Calculated properties

Within r²SCAN+D3(BJ), Hf4ZrSe10 [C2/m] is found to have a hole effective mass m_h* harmonically averaged over directions of 0.541 m₀.
Within rSCAN, a (110)-oriented CaF2-type CoSi2 surface (9.4 Å thin film) is found to have a DOS near E_F (about ±0.2 eV) of 0.539 states/eV per atom.
Within PBE+D3(BJ), monoclinic Ge5SiP6 [Cm, No. 8] is found to have a formation energy from the elements of 0.0 eV/atom.
A two-dimensional crystal of monoclinic ordered Hf0.5Zr0.5S1.5Te0.5 [Cm, No. 8] (1 ML) was studied in LDA, where its DOS near E_F (about ±0.2 eV) equals 0.133 states/eV per atom.